tetragonal RhAu4 (space group #87) by r²SCAN+rVV10 => average volume per atom 16.5 A^3/atom
Zn16RuSi15O48 (space group P1) by r2SCAN => average volume per atom 11.1 A^3/atom
rhombohedral MgZr4C3 (space group #166) by r2SCAN => average volume per atom 16.0 A^3/atom
tetragonal LaNiGeH (space group #129) by r2SCAN => average volume per atom 16.5 A^3/atom
tetragonal Nb7Re (space group #139) by r2SCAN => average volume per atom 17.5 A^3/atom
triclinic LiGa(PO4)F (space group #2) by r2SCAN => average volume per atom 10.4 A^3/atom
trigonal Mg4Mo2O9 (space group #165) by r2SCAN => average volume per atom 10.4 A^3/atom
rhombohedral PtAlO2 (space group #166) by r2SCAN => average volume per atom 10.4 A^3/atom